DFT results

- Mg2Cd3S4Se (R3m), Mn substituting for Cd (site 3 of 3), 8.33% Mn: HSE06 hybrid DFT calculated largest gap near E_F 2.153 eV, calculated energy separation between the highest filled and lowest empty states 2.153 eV, M_tot per cell 5 Bohr magnetons, highest spin moment of any atom 4.497 Bohr magnetons
- orthorhombic Al2 Cd1 Ir21 (Immm): PET-MAD-S 1.6 (machine-learned potential) E_form -0.10 eV atom⁻¹
- SrCu2O3 (Pmmn): HSE06 hybrid DFT calculated VBM–CBM gap 0.00 eV
- Ba2YNbO6 (Fm-3m), (110) surface, 8.9 Å film: HSE06@PBE ionization potential (IP) 6.46 eV
- rhombohedral Al4 As5 Ga3 P2 (R3m), Al_Ga^× (site 1 of 3), 56-atom simulation cell: r2SCAN meta-GGA calculated largest gap near E_F 1.411 eV, calculated energy separation between the highest filled and lowest empty states 1.411 eV
- tetragonal Ag2 Sn1 Zn2 (P4/mbm), (100) surface plane, d_slab = 3.9 Å: GGA-PBEsol mean NN distance 2.726 Å, extent of the slab's atomic coordinates along the surface normal 2.362 Å, minimum interatomic distance 2.697 Å
- TaNbGe (Pnma): r2SCAN+SOC E_form -0.47 eV atom⁻¹
- cubic Ag1 Ni4 Zr1 (F-43m), Au_Ag, substituted fraction x = 1/4: MS0 (remark: doubtful: it includes the strain energy of another functional's geometry) substitution energy E_sub -0.74 eV